AgRhTe4 [P21/c], slab: large / r²SCAN (remark: −2.51 eV on another face) / adsorption energy of O less that of OOH by r2SCAN -1.89 eV